First-principles data

MACE-MPA-0 (machine-learned potential) predicts that monoclinic TiGe<sub>2</sub>O<sub>6</sub> (C2) has a transverse speed of sound in a polycrystal of 2.462 km/s and an elastic Debye temperature of 318.4 K.
MACE-MPA-0 (machine-learned potential) predicts that monoclinic ZnMgCdO<sub>3</sub> (Cm) has a transverse speed of sound in a polycrystal of 2.471 km/s and an elastic Debye temperature of 346.4 K.